Simulation summary

| Formula | Case | Method | Remark | Result |
|---|---|---|---|---|
| a-InGaZnO4 model prepared by cooling at 270 K/ps | Ga atom (bonded to 4 O; 3.21 Å from the defect) at an O vacancy (charge 0; the missing O was bonded to 2 In and 1 Ga; nearest metals Ga at 1.7 Å, In at 2.0 Å, In at 2.5 Å, Zn at 2.9 Å and In at 3.0 Å) | HSE06 on r²SCAN geometries | such values missed their lab check; a learned potential made the glass | C_Q (e²qQ/h) of ⁷¹Ga 19.1 MHz |
| gas-phase dissociation V(OMe)3 → V(OMe)2 + OCH3 | - | ωB97M-V//ωB97X-D3(BJ) | not checked against measurements | bond dissociation energy D_0 3.33 eV |
| porous organosilicate glass (SiCOH) with two methyl groups to three Si (modelled as Si27C18O45H54) | reaction Si-O + HCl → Si-Cl + H-O of one molecule with one Si-O bond, at the bond with the lowest transition state found | PBE0-D3(BJ) on r²SCAN+rVV10 geometries | barely checked against measurements; the glass is a bond-switching model; probably about 0.2 eV too low, to judge by coupled cluster on molecules; a higher saddle may lie on the way | activation energy relative to the molecule's lowest-energy state next to the bond 1.27 eV |
| A-type La2O3 | lanthanum–oxygen divacancy, charge -2, spin 1/2, on the O site with 4 La at a mean 2.39 Å, about Cs symmetry, nucleus: La with 6 O at 2.31 to 2.83 Å, with the most spin | PBEsol on HSE06 geometries | - | Voronoi atomic spin population ρ 0.209 electrons |